Simulation summary

Crystal  Space group  Theory  Result
triclinic AgSnF₆ (silver tin fluoride)  P1̄, triclinic  DFT (r2SCAN)  m*_DOS (electrons) 17 m_e; effective density of states for electrons at room temperature 1.8e+21 per cm³; energy separation to the next conduction band of the same spin 3.10 eV; valence-band hole effective mass 8.3 m_e; hole density-of-states effective mass 8.9 m_e; valence-band effective DOS at room temperature 6.7e+20 per cm³
tetragonal CsCuC₂ (cesium copper carbide)  P4₂/mmc, tetragonal  DFT (r2SCAN)  m*_DOS (electrons) 0.46 m_e; effective density of states for electrons at room temperature 7.9e+18 per cm³; energy separation to the next conduction band 0.25 eV; valence-band hole effective mass 1.3 m_e; hole density-of-states effective mass 2.1 m_e; valence-band effective DOS at room temperature 7.8e+19 per cm³
monoclinic KTi₂F₇ (potassium titanium fluoride)  P2/m, monoclinic  r²SCAN+U  m*_DOS (electrons) 5.7 m_e; effective density of states for electrons at room temperature 3.4e+20 per cm³; energy separation to the next conduction band of the same spin 0.10 eV; valence-band hole effective mass 35 m_e; hole density-of-states effective mass 20 m_e; valence-band effective DOS at room temperature 2.3e+21 per cm³
triclinic C₁₄H₁₄N₂O₄S  P1̄, triclinic  r²SCAN+rVV10  m*_DOS (electrons) 14 m_e; effective density of states for electrons at room temperature 1.4e+21 per cm³; energy separation to the next conduction band 0.00 eV; valence-band hole effective mass 5.1 m_e; hole density-of-states effective mass 5.1 m_e; valence-band effective DOS at room temperature 2.9e+20 per cm³
monoclinic CH₈CuN₂O₅P₂  C2/c, monoclinic  r²SCAN+rVV10  m*_DOS (electrons) 11 m_e; effective density of states for electrons at room temperature 8.7e+20 per cm³; energy separation to the next conduction band of the same spin 0.00 eV; absolute energy difference between the majority- and minority-spin conduction band edges 2.99 eV; valence-band hole effective mass 3.7 m_e; hole density-of-states effective mass 4.3 m_e
triclinic C₁₈H₁₂N₂O₄  P1̄, triclinic  r²SCAN+rVV10  m*_DOS (electrons) 7.2 m_e; effective density of states for electrons at room temperature 4.8e+20 per cm³; energy separation to the next conduction band 0.26 eV; valence-band hole effective mass 4.3 m_e; hole density-of-states effective mass 6.6 m_e; valence-band effective DOS at room temperature 4.3e+20 per cm³
monoclinic BiEuO₂I  P2₁/m, monoclinic  DFT (r2SCAN)  m*_DOS (electrons) 2.3 m_e; effective density of states for electrons at room temperature 9e+19 per cm³; energy separation to the next conduction band of the same spin 0.31 eV; absolute energy difference between the majority- and minority-spin conduction band edges 0.02 eV; valence-band hole effective mass 44 m_e; hole density-of-states effective mass 21 m_e
tetragonal ZnH₂Cl₂  P4₂/mmc, tetragonal  r²SCAN+rVV10  m*_DOS (electrons) 0.88 m_e; effective density of states for electrons at room temperature 2.1e+19 per cm³; energy separation to the next conduction band 0.00 eV; valence-band hole effective mass 2.9 m_e; hole density-of-states effective mass 14 m_e; valence-band effective DOS at room temperature 1.3e+21 per cm³
tetragonal K₂CuPdF₆ (potassium copper palladium fluoride)  I4/mmm, tetragonal  DFT (r2SCAN)  m*_DOS (electrons) 6.3 m_e; effective density of states for electrons at room temperature 4e+20 per cm³; energy separation to the next conduction band of the same spin 0.21 eV; valence-band hole effective mass 1.2 m_e; hole density-of-states effective mass 1.8 m_e; valence-band effective DOS at room temperature 6.1e+19 per cm³
monoclinic Rb₃Dy₂ErS₆ (rubidium dysprosium erbium sulfide)  C2/m, monoclinic  r²SCAN+rVV10  m*_DOS (electrons) 1.3 m_e; effective density of states for electrons at room temperature 3.8e+19 per cm³; energy separation to the next conduction band 0.51 eV; valence-band hole effective mass 0.90 m_e; hole density-of-states effective mass 1.7 m_e; valence-band effective DOS at room temperature 5.8e+19 per cm³
tetragonal CsI₂ (cesium iodide)  I4/mmm, tetragonal  r²SCAN+rVV10  m*_DOS (electrons) 1.8 m_e; effective density of states for electrons at room temperature 6.2e+19 per cm³; energy separation to the next conduction band 2.06 eV; valence-band hole effective mass 0.80 m_e; hole density-of-states effective mass 4.1 m_e; valence-band effective DOS at room temperature 2e+20 per cm³
Rb2FeBr4  P-1  r²SCAN+U+rVV10  m*_DOS (electrons) 23 m_e; effective density of states for electrons at room temperature 2.7e+21 per cm³; energy separation to the next conduction band of the same spin 0.00 eV; valence-band hole effective mass 49 m_e; hole density-of-states effective mass 16 m_e; valence-band effective DOS at room temperature 1.6e+21 per cm³
triclinic C₁₁H₈Cl₂CuN₂O  P1̄, triclinic  r²SCAN+rVV10  m*_DOS (electrons) 6.4 m_e; effective density of states for electrons at room temperature 4.1e+20 per cm³; energy separation to the next conduction band of the same spin 0.00 eV; absolute energy difference between the majority- and minority-spin conduction band edges 0.19 eV; valence-band hole effective mass 9.4 m_e; hole density-of-states effective mass 6.8 m_e
monoclinic BaSr₂CaS₄ (barium strontium calcium sulfide)  P2/m, monoclinic  r²SCAN+rVV10  m*_DOS (electrons) 0.93 m_e; effective density of states for electrons at room temperature 2.2e+19 per cm³; energy separation to the next conduction band 0.01 eV; valence-band hole effective mass 0.96 m_e; hole density-of-states effective mass 1.5 m_e; valence-band effective DOS at room temperature 4.5e+19 per cm³
orthorhombic Sr₃ZnO₄ (strontium zinc oxide)  Cmmm, orthorhombic  DFT (r2SCAN)  m*_DOS (electrons) 0.34 m_e; effective density of states for electrons at room temperature 5e+18 per cm³; energy separation to the next conduction band 1.44 eV; valence-band hole effective mass 1.4 m_e; hole density-of-states effective mass 3.3 m_e; valence-band effective DOS at room temperature 1.5e+20 per cm³
Ra2YMoO6  Immm  r²SCAN+U  m*_DOS (electrons) 1.2 m_e; effective density of states for electrons at room temperature 3.5e+19 per cm³; energy separation to the next conduction band of the same spin 0.47 eV; valence-band hole effective mass 3.6 m_e; hole density-of-states effective mass 4.7 m_e; valence-band effective DOS at room temperature 2.5e+20 per cm³